Calculations on the (010) surface of orthorhombic ordered Si0.5Ge0.5O2 [Cmmm] (6.2 Å film) with LAK yield a CBM depth below vacuum of 5.36 eV.